Simulation summary

compound, system, method, remark, result
water-solvated [CoF3(H2O)3] complex, "octahedral coordination, spin singlet", ωB97M-V/SMD//B3LYP-D4 with no outer waters, -, WBI_min(Co–F) 0.38; largest WBI among the Co–F bonds 0.44; min. Co–O(aqua) Wiberg bond order (WBO) 0.28; max. WBI(Co–OH2) 0.33
[CoF5(OH)]³⁻ in aqueous solution, quintet complex with an octahedral structure, ωB97M-V/SMD//B3LYP-D4 with no outer waters, a species may have a lower form, WBI_min(Co–F) 0.23; largest WBI among the Co–F bonds 0.30; Co–OH Wiberg bond index 0.46